First-principles data

Cl_Zr in free-standing monolayer β-ZrNCl
functional: r²SCAN+rVV10
remark: the same atoms are lower as another defect; such values missed their lab check
ε(−/2−) − E_v: 2.35 eV
E_c − ε(−/2−): -0.16 eV
(-1/-2) charge transition level relative to the vacuum level: -4.60 eV

gas-phase ion-pair formation e⁻ + MoMe(CO)2 → MoMe(CO)⁻ + CO⁺ + e⁻
functional: ωB97M-V//ωB97X-D3(BJ)
remark: not checked against measurements; a ground state's spin is unsure
0 K thermochemical limit for the reaction: 14.87 eV

O-site N dopant in low-density a-InGaZnO4 (5.24 g/cc), averaged over sites
functional: HSE06 (relaxed in HSE06)
remark: a learned potential made the glass; not checked against measurements, and a related check on crystals missed
effective electron correlation energy (U): 0.49 eV

bare C54-TiSi2(001), surface Ti atom (bonded to H and 8 Si, and to C and Ga of the adsorbate; 0.1 Å above the adsorbate-free surface's top heavy atom) beside intact adsorbed GaMe3, coverage 0.64 per nm²
functional: PBEsol ΔSCF on r²SCAN+rVV10 geometries
remark: its lab check passed, but had no case like this; the thin slab distorts; the surface is metastable, as it has a lower form; at best metastable, as a reacted form is lower
E_B(Ti 2p3/2) − E_B(substrate Ti 2p3/2): 0.62 eV

one fluorine atom introduced into the amorphous MoN structure, averaged over structural models, excluding tunneling
functional: r²SCAN + harmonic transition-state theory
remark: not checked against measurements; a most stable site has a host atom moved to another place, and a lower one may have been missed; for H in metallic glasses such barriers are mostly above the measured ones; a learned potential made the glass; may be off by several orders of magnitude
log10 diff. coeff. (m²/s) at 25 °C: -51.4
log10 diff. coeff. (m²/s) at 100 °C: -42.5
log10 diff. coeff. (m²/s) at 400 °C: -26.6

gas-phase dissociation Ti(NMe2)4⁻ → Ti(NMe2)3⁻ + NMe2
functional: ωB97M-V//ωB97X-D3(BJ)
remark: not checked against measurements; a ground state's spin is unsure
dissociation energy at 0 K: 3.76 eV

SiGe (F-43m) with P on 3.12% of the Ge sites (7.3×10²⁰ cm⁻³), ordered alloy, periodic array of neutral dopants, at the undoped r2SCAN lattice, no spin-orbit coupling
functional: LAK on r²SCAN geometries
remark: the same calculation in HSE06 missed its lab check
computed ΔE_g (undoped host, same electron density, jellium background): -0.003 eV
m*_opt (undoped host + jellium, same electron concentration): 0.376 m0
bare plasma frequency ω_p of the dopant-free host with equally many electrons in jellium: 1.64 eV

Nd-doped zinc-blende AlN (16.7% of cations replaced), zero external stress, random alloy modelled by one Al40Nd8N48 SQS
functional: GGA-PBEsol
remark: not checked against measurements
energy relative to the wurtzite phase: 62.7 meV per formula unit

the gas-phase reaction NiMe2(tmeda) → NiMe2 + tmeda, tmeda: tetramethylethylenediamine
functional: r²SCAN-D4//PBE0-D3(BJ)
remark: not checked against measurements; a ground state's spin is unsure
bond dissociation enthalpy, ΔH_298: 202.6 kJ mol⁻¹

decomposition of chemisorbed or physisorbed Hf(NH3) to surface-bound Hf(NH2) and H on Hf/N-terminated HfN(100)
functional: RPBE//rev-vdW-DF2
remark: the program warned about an electronic state; the barrier may be too low, as DFT didn't follow the whole path
reaction barrier measured from the adsorbed reactant: 0.36 eV

single Ru adatom on 1.5% biaxially tensile-strained Cu(110)
functional: r²SCAN+rVV10
remark: the adatom is metastable, as it's lower once it enters or rearranges the surface
closest Cu separation at the energetically most favourable adsorption site: 2.42 Å
adatom height at the lowest-energy site, relative to the outermost atom of the clean surface: 1.18 Å
Bader charge at the lowest-energy site: -0.03 e
absolute Hirshfeld spin moment of the adatom at its most stable site: 2.25 Bohr magnetons

amorphous In-Ga-Zn-O (In:Ga:Zn = 1:4:1), O atom (bonded to 4 Ga; to 3 Ga without the defect; 2.64 Å from the defect) at an O vacancy holding one H (charge -1; as H on metal; the missing O was bonded to 3 Ga; nearest metals Ga at 1.5 Å, Ga at 1.6 Å, Ga at 2.1 Å, Ga at 2.7 Å and Ga at 3.4 Å)
functional: LAK on r²SCAN geometries
remark: such values missed their lab check; a learned potential made the glass; metals trap two of the electrons, and in HSE06 such forms are almost never as stable as charge +1
oxygen-17 quadrupolar coupling C_Q: 2.30 MHz

(111)-oriented TiN terminated by a full monolayer of fluorine instead of the next plane of nitrogen, butanethiol adsorbed, 0.93 nm² slab cell, gas phase at 10 Pa
functional: transition-state theory on rev-vdW-DF2//r²SCAN+rVV10
remark: not checked against measurements
base-10 logarithm of the equilibrium fractional coverage of the intact adsorbate at 250 °C, without reactions: -9.8

wurtzite-type CoO(0001) surface with a bridging OH coverage of 5.7 nm⁻² (model of the native oxide of Co), reaction O-H* + HfCl4 → O-HfCl3* + HCl at a full inhibitor layer of acetic acid (bound by AcOH + OH* → C2H3O2* + H2O; 5.7 per nm²), less one molecule per cell,, simulation cell cross-section 1.40 nm²
functional: rev-vdW-DF2//r²SCAN+rVV10
remark: not checked against measurements; from a constrained structure, not a true saddle; the products lie above the transition state; this method nearly closes the oxide's gap
ΔE‡ relative to the separated reactants: -0.97 eV
shift of the transition-state energy by the inhibitor, inhibited less uninhibited surface, each at its best site: 1.09 eV

gas-phase dissociative ionization e⁻ + MoCpH(CO)3 → MoCp(CO)3⁺ + H + 2 e⁻
functional: PBE0-D3(BJ)//ωB97X-D3(BJ)
remark: not checked against measurements
0 K thermochemical limit for the reaction: 10.13 eV

gas-phase reaction Ga(OH)3 → Ga(OH)2 + OH
functional: ωB97M-V//PBE0-D3(BJ)
remark: not checked against measurements
bond dissociation enthalpy, ΔH_298: 419.9 kJ mol⁻¹
Gibbs free energy of reaction at 298 K and 1 bar: 373 kJ mol⁻¹
Gibbs free energy of reaction at 500 K and 1 bar: 340 kJ mol⁻¹
Gibbs free energy of reaction at 700 K and 1 bar: 308 kJ mol⁻¹